Cu3Sn4U3 in I-43d / DFT-r2SCAN / magnetic moment per atom: 0.00 μB/atom
Al4CeGe2Pt in R-3m / DFT-r2SCAN / magnetic moment per atom: 0.00 μB/atom
CoFeNiO4 in Imma / r2SCAN+U / magnetic moment per atom: 0.43 μB/atom
MnSiTe3 in R-3 / r2SCAN+rVV10 / magnetic moment per atom: 0.80 μB/atom